Simulation summary

Formula; Space group; Functional; Result
Mg3ZnIn intermetallic; C2/m, No. 12; r2SCAN; "Zn 3d electron count per atom (filled states) 10; zinc 3d band centre (filled states only, Fermi level at zero) -7.65 eV; In 5s electron count per atom (filled states) 1.5; indium 5s band centre (filled states only, Fermi level at zero) -5.38 eV; In 5p electron count per atom (filled states) 3.0; indium 5p band centre (filled states only, Fermi level at zero) -2.94 eV"
Sc6RuSb2; P-62m; r2SCAN; "Sb 5p electron count per atom (filled states) 4.1; antimony 5p band centre (filled states only, Fermi level at zero) -3.34 eV"
CaY4Bi5 intermetallic; Immm, No. 71; r2SCAN+rVV10; "Y 4d electron count per atom (filled states) 1.9; Bi 6s electron count per atom (filled states) 1.7; bismuth 6s band centre (filled states only, Fermi level at zero) -10.19 eV; Bi 6p electron count per atom (filled states) 4.0; bismuth 6p band centre (filled states only, Fermi level at zero) -1.61 eV"
MnAu12Al6 intermetallic; R-3, No. 148; r2SCAN; "Mn 3d electron count per atom (filled states) 5.4; manganese 3d band centre (filled states only, Fermi level at zero) -3.67 eV; Au 5d electron count per atom (filled states) 9.7; gold 5d band centre (filled states only, Fermi level at zero) -5.09 eV; Al 3p electron count per atom (filled states) 2.4; aluminum 3p band centre (filled states only, Fermi level at zero) -4.20 eV"
FeSrTeO6; P-31c, No. 163; r2SCAN+U; "Fe 3d electron count per atom (filled states) 5.6; band center ε_3d − E_VBM of occupied Fe states -5.89 eV; Te 5s electron count per atom (filled states) 0.7; band center ε_5s − E_VBM of occupied Te states -9.60 eV; Te 5p electron count per atom (filled states) 1.2; band center ε_5p − E_VBM of occupied Te states -5.57 eV"
CeTl3Sb2Te6; C2/m, No. 12; r2SCAN+rVV10; "Sb 5s electron count per atom (filled states) 1.9; band center ε_5s − E_VBM of occupied Sb states -8.93 eV; Sb 5p electron count per atom (filled states) 2.6; Te 5s electron count per atom (filled states) 1.8; band center ε_5s − E_VBM of occupied Te states -11.01 eV; Te 5p electron count per atom (filled states) 4.4"
Sc2Ba3TeO9; P63mc, No. 186; r2SCAN; "Te 5p electron count per atom (filled states) 1.2; band center ε_5p − E_VBM of occupied Te states -5.12 eV; O 2p electron count per atom (filled states) 5.1; band center ε_2p − E_VBM of occupied O states -1.79 eV"
LaZn9Al2 intermetallic; I41/amd, No. 141; r2SCAN; "La 5d electron count per atom (filled states) 3.0; lanthanum 5d band centre (filled states only, Fermi level at zero) -2.66 eV; La 4f electron count per atom (filled states) 0.2; lanthanum 4f band centre (filled states only, Fermi level at zero) -1.45 eV; Zn 3d electron count per atom (filled states) 10; zinc 3d band centre (filled states only, Fermi level at zero) -8.04 eV"
Fr2LiInSb2; Ibam; r2SCAN+rVV10; "In 5s electron count per atom (filled states) 1.1; band center ε_5s − E_VBM of occupied In states -5.57 eV; In 5p electron count per atom (filled states) 1.9; Sb 5s electron count per atom (filled states) 1.7; band center ε_5s − E_VBM of occupied Sb states -8.41 eV; Sb 5p electron count per atom (filled states) 4.2"
ZrNi2Ga2 intermetallic; P4/nmm, No. 129; r2SCAN; "Ga 4p electron count per atom (filled states) 2.5; gallium 4p band centre (filled states only, Fermi level at zero) -3.31 eV"
cesium lithium cerium sulfide CsLiCeS3; P21/m, No. 11; r2SCAN+rVV10; "Cs 5p electron count per atom (filled states) 6.0; band center ε_5p − E_VBM of occupied Cs states -7.31 eV; Ce 5d electron count per atom (filled states) 2.1; Ce 4f electron count per atom (filled states) 1.0; band center ε_4f − E_VBM of occupied Ce states -0.62 eV; S 3p electron count per atom (filled states) 4.8"
Ni2HfSb; P63/mmc; r2SCAN; "Ni 3d electron count per atom (filled states) 8.9; nickel 3d band centre (filled states only, Fermi level at zero) -2.17 eV; Hf 5d electron count per atom (filled states) 3.2; hafnium 5d band centre (filled states only, Fermi level at zero) -2.82 eV; Sb 5s electron count per atom (filled states) 1.5; antimony 5s band centre (filled states only, Fermi level at zero) -10.93 eV"
strontium platinum gallium germanide Sr2PtGa4Ge3; P-4m2, No. 115; r2SCAN; "Pt 5d electron count per atom (filled states) 9.1; platinum 5d band centre (filled states only, Fermi level at zero) -3.21 eV; Ga 4s electron count per atom (filled states) 1.2; gallium 4s band centre (filled states only, Fermi level at zero) -6.59 eV; Ga 4p electron count per atom (filled states) 2.2; gallium 4p band centre (filled states only, Fermi level at zero) -4.03 eV"
tantalum rhodium gallium antimonide Ta2Rh2GaSb; I-42d, No. 122; r2SCAN; "Ta 5d electron count per atom (filled states) 3.8; band center ε_5d − E_VBM of occupied Ta states -2.15 eV; Rh 4d electron count per atom (filled states) 8.2; band center ε_4d − E_VBM of occupied Rh states -3.19 eV; Ga 4s electron count per atom (filled states) 1.2; band center ε_4s − E_VBM of occupied Ga states -6.40 eV"
Al2Se2BrCl; Cm, No. 8; r2SCAN+rVV10; "Al 3p electron count per atom (filled states) 1.6; Se 4p electron count per atom (filled states) 4.5; band center ε_4p − E_VBM of occupied Se states -1.90 eV; Br 4p electron count per atom (filled states) 5.4; band center ε_4p − E_VBM of occupied Br states -1.54 eV; Cl 3p electron count per atom (filled states) 5.5"
lanthanum molybdenum carbide La2MoC2; P42/mnm, No. 136; r2SCAN; "La 5d electron count per atom (filled states) 2.2; La 4f electron count per atom (filled states) 0.2; lanthanum 4f band centre (filled states only, Fermi level at zero) -1.85 eV; Mo 4d electron count per atom (filled states) 4.9; molybdenum 4d band centre (filled states only, Fermi level at zero) -2.96 eV; C 2p electron count per atom (filled states) 3.1"
Mn2GaCrO6; P1; r2SCAN+U; "Cr 3d electron count per atom (filled states) 4.1; band center ε_3d − E_VBM of occupied Cr states -2.64 eV; O 2p electron count per atom (filled states) 5.0; band center ε_2p − E_VBM of occupied O states -3.94 eV"
Rb2GeTeS2; C2/m; r2SCAN+rVV10; "Rb 4p electron count per atom (filled states) 6.0; band center ε_4p − E_VBM of occupied Rb states -10.69 eV; Ge 4s electron count per atom (filled states) 1.2; band center ε_4s − E_VBM of occupied Ge states -9.69 eV; Ge 4p electron count per atom (filled states) 2.3; Te 5s electron count per atom (filled states) 1.8"
hafnium vanadium arsenide Hf6VAs2; P-62m, No. 189; r2SCAN; "As 4p electron count per atom (filled states) 3.7; arsenic 4p band centre (filled states only, Fermi level at zero) -4.26 eV"
Co3Ga intermetallic; Immm, No. 71; r2SCAN; "Co 3d electron count per atom (filled states) 7.8; cobalt 3d band centre (filled states only, Fermi level at zero) -2.93 eV; Ga 4s electron count per atom (filled states) 1.2; gallium 4s band centre (filled states only, Fermi level at zero) -7.94 eV; Ga 4p electron count per atom (filled states) 2.7; gallium 4p band centre (filled states only, Fermi level at zero) -4.49 eV"
AgKP2O6; P21/c, No. 14; r2SCAN; "O 2p electron count per atom (filled states) 5.0; band center ε_2p − E_VBM of occupied O states -4.03 eV"
Sr2Rh3PtSn4; P-4m2; r2SCAN; "Rh 4d electron count per atom (filled states) 8.6; rhodium 4d band centre (filled states only, Fermi level at zero) -2.28 eV; Pt 5d electron count per atom (filled states) 9.2; platinum 5d band centre (filled states only, Fermi level at zero) -3.51 eV; Sn 5s electron count per atom (filled states) 1.5; tin 5s band centre (filled states only, Fermi level at zero) -7.82 eV"
CaYbNi4Ge2; P-6m2; r2SCAN; "Ge 4s electron count per atom (filled states) 1.4; germanium 4s band centre (filled states only, Fermi level at zero) -9.57 eV; Ge 4p electron count per atom (filled states) 3.4; germanium 4p band centre (filled states only, Fermi level at zero) -3.64 eV"
trigonal silver fulminate (AgCNO); R-3; r2SCAN; "Ag 4d electron count per atom (filled states) 9.8; band center ε_4d − E_VBM of occupied Ag states -2.69 eV; C 2p electron count per atom (filled states) 2.8; band center ε_2p − E_VBM of occupied C states -3.64 eV; O 2p electron count per atom (filled states) 4.5; band center ε_2p − E_VBM of occupied O states -4.48 eV"
Ba2OSe; I-42d; r2SCAN+rVV10; "Ba 5p electron count per atom (filled states) 5.9; band center ε_5p − E_VBM of occupied Ba states -11.59 eV; O 2p electron count per atom (filled states) 5.4; band center ε_2p − E_VBM of occupied O states -1.41 eV; Se 4p electron count per atom (filled states) 5.4; band center ε_4p − E_VBM of occupied Se states -0.63 eV"
CaPdGa11; C2/m; r2SCAN; "Pd 4d electron count per atom (filled states) 9.2; palladium 4d band centre (filled states only, Fermi level at zero) -3.99 eV; Ga 4s electron count per atom (filled states) 1.2; gallium 4s band centre (filled states only, Fermi level at zero) -5.78 eV; Ga 4p electron count per atom (filled states) 2.0; gallium 4p band centre (filled states only, Fermi level at zero) -4.16 eV"
sodium strontium vanadium oxide Na2SrV3O9; P21/c, No. 14; r2SCAN+U; "V 3d electron count per atom (filled states) 3.0; band center ε_3d − E_VBM of occupied V states -4.29 eV; O 2p electron count per atom (filled states) 4.9; band center ε_2p − E_VBM of occupied O states -3.50 eV"
Pb8O14B4; Aea2, No. 41; r2SCAN; "O 2p electron count per atom (filled states) 4.9; band center ε_2p − E_VBM of occupied O states -2.92 eV"
silver copper indium telluride AgCuIn2Te4; I-42m, No. 121; r2SCAN+rVV10; "In 5p electron count per atom (filled states) 1.7; Te 5s electron count per atom (filled states) 1.7; band center ε_5s − E_VBM of occupied Te states -11.54 eV; Te 5p electron count per atom (filled states) 4.5; band center ε_5p − E_VBM of occupied Te states -3.01 eV"
VSb2Se4; C2/m, No. 12; r2SCAN+rVV10; "V 3d electron count per atom (filled states) 3.8; band center ε_3d − E_VBM of occupied V states -1.16 eV; Sb 5s electron count per atom (filled states) 1.9; band center ε_5s − E_VBM of occupied Sb states -9.36 eV; Sb 5p electron count per atom (filled states) 2.5; Se 4p electron count per atom (filled states) 4.6"
elpasolite ScKRb2F6; -; r2SCAN; "F 2p electron count per atom (filled states) 5.7; band center ε_2p − E_VBM of occupied F states -0.79 eV"
EuHgPb intermetallic; P63mc, No. 186; r2SCAN; "Pb 6s electron count per atom (filled states) 1.6; lead 6s band centre (filled states only, Fermi level at zero) -9.09 eV; Pb 6p electron count per atom (filled states) 3.1; lead 6p band centre (filled states only, Fermi level at zero) -2.37 eV"